θ-Al2O3, Cu in an interstitial position, in the lowest form on its migration path / r2SCAN (remark: not checked against measurements) / trace of the relaxation volume tensor for q = +1, E_F at the VBM: 11.9 Å^3 / relaxation volume in charge state +1 with the Fermi level at the conduction band minimum: 19.1 Å^3
cyclo[C(CH2CH3)(SiI2)CHCHCHCH] adsorbed on Ni/Si-terminated NiSi(010) (axes b < a < c) / rev-vdW-DF2 (remark: some starts fell apart, so it may be short-lived) / intra-adsorbate C–Si bond length: 1.93 Å / max. Si-I bond length (adsorbate): 2.70 Å
Si(001)-(2×1):H with one C atom in the nearest like top-layer position not directly bonded to the reaction site, which is itself not part of the H coverage, reaction Cl* + H* → HCl(g) (recombinative desorption) at the two atoms of one dimer (Si-Cl and Si-H), 2.36 nm² cell / r2SCAN+rVV10 (remark: not checked against measurements) / reaction energy to the separated products: 3.03 eV / reaction energy, final state = products on the surface before desorption: 2.78 eV / desorption energy E_des (gaseous product): 0.25 eV
Cl-substitutional C in freestanding ML BiOCl / rev-vdW-DF2 (remark: the same atoms are lower as another defect; its spin or shape changed in this method; such values missed their lab check) / (2+/2−) CTL above the VBM: 2.32 eV / (2+/2−) CTL below the CBM: 0.43 eV / (+2/-2) charge transition level relative to the vacuum level: -5.34 eV
the gas-phase reaction Pt(MeCp)(CH3)3 → Pt(MeCp)(CH3) + C2H6 / rev-vdW-DF2//PBE0-D3(BJ) (remark: the same calculation in ωB97M-V missed its lab check on main-group barriers) / activation enthalpy at 298 K (one step): 183.6 kJ mol⁻¹
gas-phase reaction GaH2(vinyl) → GaH + C2H4 / ωB97M(2)//PBE0-D3(BJ) (remark: not checked against measurements) / ΔrH(298 K): 63.1 kJ mol⁻¹
C (#227), 1/2[1-10](111) slip, in the shuffle set, under 3% compressive strain along the plane's normal, counting the work against that constant stress / HSE06 on r2SCAN geometries (remark: not checked against measurements) / unstable SFE with both in-plane and out-of-plane relaxation: 11348 mJ/m²
w-AlN:In with In at 4.17% of cation sites, stress-free, one quasi-random Al46In2N48 cell, lowest unconstrained path found for polarization reversal in 48 formula units / r2SCAN+rVV10 / cell volume per cation at the saddle point: 21.54 Å^3 / c/a ratio at the transition state: 1.622 / calculated band gap E_g (at the transition state): 4.0 eV